Computed values

We ran r2SCAN meta-GGA on the (01-1) surface of Gd2Si2O7 (P-1) (ending in 3 O over O, from the bulk band edges) and found that its electron affinity (EA) is 3.2 eV.
We ran HSE06 hybrid DFT on the (011) K2ReOCl5 surface (Pnma, no. 62) (outermost layer KCl, subsurface Cl and O, from the bulk band edges) and found that its electron affinity (EA) is 3.7 eV.